According to r2SCAN meta-GGA, interstitial As (As_i) in zinc-blende GaAs (No. 216) (spin magnetic moments of 0 and 1 μB in charge states +1 and 0, respectively, metastable in charge state 0) (remark: one vibration describes it poorly; from an extrapolated curve; such barriers missed their lab check, and real ones can be far lower) has a ΔEb for e⁻ capture (Marcus), initial charge state +1 of 0.09 eV and a ΔEb for h⁺ capture (Marcus), initial charge state 0 of 0.01 eV.
At the r2SCAN meta-GGA level, Mn_Ga at the perfect basal screw dislocation in GaN (gallium nitride) (No. 186) (Burgers vector 1/3⟨11-20⟩, line along ⟨11-20⟩, core structure: shuffle set, in the middle of a six-membered ring, one defect per 12.7 Å of line) (remark: this method missed its lab check in Si) shows a segregation energy to the dislocation for charge state 0, sign chosen so that positive means attraction of 1.27 eV, a segregation energy to the dislocation for charge state +1, sign chosen so that positive means attraction of 1.04 eV and a segregation energy to the dislocation for charge state -1, sign chosen so that positive means attraction of 0.85 eV.
At the RPBE//rev-vdW-DF2 level, the reaction Cu(dmap)2* → Cu(CH3N(CH3)CH2CH(CH2)O)(dmap)* + H* on Al-terminated θ-CuAl2(001) precovered with 1.6 dmap per nm² (1.83 nm² cell, dmap: 1-dimethylamino-2-propoxide) (remark: the surface itself rearranges; the layer rearranges into a higher form than its reference, and a lower one may exist; it binds differently on the clean surface) shows a transition-state energy relative to that on the clean surface, both referenced to the gas phase of 2.01 eV.
According to HSE06 hybrid DFT, amorphous indium silicon oxide (In:Si = 5:1 in atomic ratio) with interstitial hydrogen (155-atom cell, configuration 5) (remark: a learned potential made the glass; not checked against measurements; the RPA puts such levels lower in energy) has a (+1/-1) transition level below the conduction band minimum (most stable site for each charge state, hydride only for charge -1) of -1.21 eV and a (+1/-1) charge transition level below the conduction band minimum, between the most stable site of each charge state of -0.57 eV.
According to HSE06 hybrid DFT, an O vacancy near the SiO2/Si0.75Ge0.25(110) interface, Si0.75Ge0.25 coherently strained to Si (within a-SiO2, 2.6 Å beyond interface 2, first shell of 2 Si) (remark: one site in one model; the carrier is trapped on other atoms nearby; its rebonding leaves an atom further out short of a bond) has a minimum Si–Si distance across the vacancy (q = +1) of 4.95 Å and a maximum Hirshfeld spin moment on a single atom (Si), charge state +1 of 0.53 μB.
At the r2SCAN+rVV10 level, one O2 molecule on suspended graphene containing a double vacancy whose 4 edge atoms are replaced by N (dissociatively chemisorbed) (remark: one such state, which may not be the lowest) shows a total spin magnetic moment of 0.00 μB.
According to RPBE//rev-vdW-DF2, the elementary step cyclo[CH(SiCl3)CHCHCHCH]_ads → cyclo[CH(SiCl2)CHCHCHCH]_ads + Cl_ads at the Si-terminated Mo5Si3(110) surface has an ETS − EIS, with the adsorbed reactant as initial state of 1.32 eV and a TS energy vs. gas-phase reactant of 1.03 eV.
At the transition-state theory with Eckart tunneling on ωB97M-V//ωB97X-D3(BJ) level, the gas-phase ligand exchange Pt(CH3)2(cod) + Al(CH3)2Cl → Pt(CH3)(cod)Cl + Al(CH3)3 (cod: 1,5-cyclooctadiene) (remark: not checked against measurements; part of the path wasn't followed, so the barrier may be higher; overstated, as the saddle lies below the reactants) shows a log10 of the ratio of reaction rate to collision rate at 100 °C in the high-pressure limit of -7.3, a log10 of the ratio of reaction rate to collision rate at 200 °C in the high-pressure limit of -6.8, a log10 of the ratio of reaction rate to collision rate at 300 °C in the high-pressure limit of -6.8 and a log10 of the ratio of reaction rate to collision rate at 400 °C in the high-pressure limit of -6.7.